Q: What does WC give for hexagonal TeO3 [P6322, hexagonal]?
A: The relative energy vs. the R-3c polymorph is 71.39 meV/atom.